Within HSE06, Ag1 Cu1 Ni6 [C2/m] is found to have an average DOS within approximately ±0.2 eV of the Fermi level of 0.269 states/eV per atom, a spin polarization around the Fermi energy of -17.23 % and a largest atomic spin magnetic moment of 0.991 Bohr magnetons.